{"compound": "Sc6AgTe2", "space_group": "No. 189", "system": "neutral silver-on-tellurium antisite, 27-site supercell", "method": "GGA-PBEsol", "near-Fermi-level density of states (DOS, window half-width ≈ 0.4 eV) [states/eV per atom]": 1.237}
{"compound": "CsMg2Zn2As3", "space_group": "No. 115", "system": "neutral missing arsenic atom (4-fold site), 32-site supercell", "method": "r2SCAN meta-GGA", "remark": "doubtful", "total spin magnetic moment of the cell [Bohr magnetons]": 0.333, "maximum atom-resolved spin moment [Bohr magnetons]": 0.042}
{"compound": "RbK4F5", "system": "(110)-oriented slab, ~11 Å slab cut parallel to the {321} planes of the cubic parent structure", "method": "GGA-PBEsol", "ionisation energy [eV]": 5.39}
{"compound": "MnCo4Ga5", "space_group": "No. 123", "method": "HSE06 hybrid DFT", "near-Fermi-level density of states (DOS, window half-width ≈ 0.2 eV) [states/eV per atom]": 0.353, "spin polarization P close to the Fermi level [%]": -24.19, "maximum atom-resolved spin moment [Bohr magnetons]": 3.504}
{"compound": "BaPbSr2Hf2S8", "space_group": "No. 38", "method": "r2SCAN meta-GGA", "cell volume per atom [Å3/atom]": 26.3}
{"compound": "ScPt5Si", "space_group": "No. 123", "system": "neutral platinum self-interstitial, 28-site supercell", "method": "GGA-PBEsol", "near-Fermi-level density of states (DOS, window half-width ≈ 0.4 eV) [states/eV per atom]": 0.421}
{"compound": "In(001) surface", "space_group": "No. 213", "system": "8.1 Å thick layer", "method": "HSE06 hybrid DFT", "work function Φ [eV]": 3.93, "experiment": "In (tetragonal, I4/mmm): work function = 4.12 eV"}
{"compound": "In2Ga2N3As", "space_group": "Cm", "system": "neutral As-on-Ga antisite (site 1 of 2), 32-atom cell, from the pure elements", "method": "GGA-PBEsol", "formation enthalpy [eV]": 2.71}
{"compound": "Ca2ScBiO6(010) surface", "space_group": "No. 14", "system": "8.6 Å thick layer", "method": "HSE06 hybrid DFT", "calculated E_g (direct) [eV]": 2.714}
{"compound": "Ti3MoIr2", "space_group": "Cmmm", "method": "GGA-PBEsol", "remark": "without LO-TO splitting", "highest-frequency Γ mode without LO–TO splitting [cm^-1]": 298}
{"compound": "K4Ba4Hg4BiSb3", "space_group": "No. 215", "method": "HSE06 hybrid DFT", "enthalpy of formation [eV atom⁻¹]": -0.74}
{"compound": "GaAl2N2As", "space_group": "No. 156", "system": "zinc dopant on an aluminum site (site 3 of 4), on 1 of 16 sublattice sites", "method": "r2SCAN meta-GGA", "remark": "doubtful", "substitution energy E_sub [eV]": 0.83}